CaSeO3 (P21/c) by DFT-r2SCAN => vibrational free energy (50 K) 64 meV/atom, vibrational free energy (100 K) 62 meV/atom, vibrational free energy (200 K) 51 meV/atom, vibrational free energy (298 K) 32 meV/atom, vibrational free energy (600 K) -61 meV/atom, vibrational free energy (1000 K) -241 meV/atom
cubic Cr2AgTe4 (#227) by r²SCAN+rVV10 => vibrational free energy (50 K) 24 meV/atom, vibrational free energy (100 K) 18 meV/atom, vibrational free energy (200 K) -6 meV/atom, vibrational free energy (298 K) -42 meV/atom, vibrational free energy (600 K) -196 meV/atom, vibrational free energy (1000 K) -460 meV/atom
Cs2RbV3F12 (P-1) by r²SCAN+U => vibrational free energy (50 K) 46 meV/atom, vibrational free energy (100 K) 42 meV/atom, vibrational free energy (200 K) 26 meV/atom, vibrational free energy (298 K) 0.0 meV/atom, vibrational free energy (600 K) -119 meV/atom, vibrational free energy (1000 K) -335 meV/atom
Na2ZnB6O11 (C2/c) by DFT-r2SCAN => vibrational free energy (50 K) 113 meV/atom, vibrational free energy (100 K) 111 meV/atom, vibrational free energy (200 K) 104 meV/atom, vibrational free energy (298 K) 92 meV/atom, vibrational free energy (600 K) 26 meV/atom, vibrational free energy (1000 K) -109 meV/atom
tetragonal Co2YGe2 (#139) by DFT-r2SCAN => vibrational free energy (50 K) 35 meV/atom, vibrational free energy (100 K) 32 meV/atom, vibrational free energy (200 K) 16 meV/atom, vibrational free energy (298 K) -10 meV/atom, vibrational free energy (600 K) -134 meV/atom, vibrational free energy (1000 K) -357 meV/atom
tetragonal NbTbBa2O6 (#87) by DFT-r2SCAN => vibrational free energy (50 K) 50 meV/atom, vibrational free energy (100 K) 47 meV/atom, vibrational free energy (200 K) 33 meV/atom, vibrational free energy (298 K) 9 meV/atom, vibrational free energy (600 K) -101 meV/atom, vibrational free energy (1000 K) -305 meV/atom
orthorhombic Nb16Ba3O23 (#65) by DFT-r2SCAN => vibrational free energy (50 K) 60 meV/atom, vibrational free energy (100 K) 59 meV/atom, vibrational free energy (200 K) 50 meV/atom, vibrational free energy (298 K) 32 meV/atom, vibrational free energy (600 K) -57 meV/atom, vibrational free energy (1000 K) -233 meV/atom
rhombohedral Zr3N4 (#166) by DFT-r2SCAN => vibrational free energy (50 K) 69 meV/atom, vibrational free energy (100 K) 67 meV/atom, vibrational free energy (200 K) 58 meV/atom, vibrational free energy (298 K) 42 meV/atom, vibrational free energy (600 K) -43 meV/atom, vibrational free energy (1000 K) -211 meV/atom
rhombohedral Bi2SrSe4 (#166) by r²SCAN+rVV10 => vibrational free energy (50 K) 19 meV/atom, vibrational free energy (100 K) 12 meV/atom, vibrational free energy (200 K) -17 meV/atom, vibrational free energy (298 K) -57 meV/atom, vibrational free energy (600 K) -225 meV/atom, vibrational free energy (1000 K) -507 meV/atom
tetragonal VFeAsO6 (#102) by r²SCAN+U => vibrational free energy (50 K) 78 meV/atom, vibrational free energy (100 K) 77 meV/atom, vibrational free energy (200 K) 72 meV/atom, vibrational free energy (298 K) 60 meV/atom, vibrational free energy (600 K) -10 meV/atom, vibrational free energy (1000 K) -157 meV/atom
monoclinic ZnCdS2 (#8) by DFT-r2SCAN => vibrational free energy (50 K) 35 meV/atom, vibrational free energy (100 K) 30 meV/atom, vibrational free energy (200 K) 11 meV/atom, vibrational free energy (298 K) -18 meV/atom, vibrational free energy (600 K) -150 meV/atom, vibrational free energy (1000 K) -384 meV/atom
SrAgScS3 (P21/m) by DFT-r2SCAN => vibrational free energy (50 K) 32 meV/atom, vibrational free energy (100 K) 28 meV/atom, vibrational free energy (200 K) 9 meV/atom, vibrational free energy (298 K) -21 meV/atom, vibrational free energy (600 K) -155 meV/atom, vibrational free energy (1000 K) -392 meV/atom
orthorhombic Te2SO7 (#31) by r²SCAN+rVV10 => vibrational free energy (50 K) 79 meV/atom, vibrational free energy (100 K) 76 meV/atom, vibrational free energy (200 K) 66 meV/atom, vibrational free energy (298 K) 48 meV/atom, vibrational free energy (600 K) -40 meV/atom, vibrational free energy (1000 K) -210 meV/atom
orthorhombic LaGe5 (#71) by DFT-r2SCAN => vibrational free energy (50 K) 21 meV/atom, vibrational free energy (100 K) 15 meV/atom, vibrational free energy (200 K) -10 meV/atom, vibrational free energy (298 K) -48 meV/atom, vibrational free energy (600 K) -206 meV/atom, vibrational free energy (1000 K) -476 meV/atom
orthorhombic CrHfSi (#62) by DFT-r2SCAN => vibrational free energy (50 K) 42 meV/atom, vibrational free energy (100 K) 39 meV/atom, vibrational free energy (200 K) 25 meV/atom, vibrational free energy (298 K) 1 meV/atom, vibrational free energy (600 K) -113 meV/atom, vibrational free energy (1000 K) -323 meV/atom
SrPd2Si2 (I4/mmm) by DFT-r2SCAN => vibrational free energy (50 K) 32 meV/atom, vibrational free energy (100 K) 28 meV/atom, vibrational free energy (200 K) 8 meV/atom, vibrational free energy (298 K) -22 meV/atom, vibrational free energy (600 K) -156 meV/atom, vibrational free energy (1000 K) -393 meV/atom